Q: What does r2SCAN+rVV10 give for a neutral Ge atom on Ga's site in clean GaN(000-1) with a 2×2 Ga-adatom reconstruction (slab model with a 1.05 nm² lateral cell) (remark: this method missed its lab check; the polar slab has an unscreened field; the reference has a trapped carrier, so it depends on that one's depth)?
A: The adatom-site segregation energy from layer 6, negative if favorable is 0.09 eV, the segregation energy from the 6th to the 2nd atomic layer, negative if favorable is -0.62 eV and the energy of the atom in the fourth layer relative to the sixth layer is -0.13 eV.